DFT results

Calculations on triclinic C14H16N2S6 [#2] (at a pressure of 4 GPa) with r²SCAN+D3(BJ) yield a calculated energy band gap of 1.06 eV. Calculations on trigonal Rh3Mn2Sb [#164] ((0001) in-plane biaxial strain of +3%) with HSE06 yield an average DOS within approximately ±0.2 eV of the Fermi level of 0.234 states/eV per atom, a spin polarisation near the Fermi level of 64.19 % and a maximum spin magnetic moment on a single atom of 4.230 μ_B.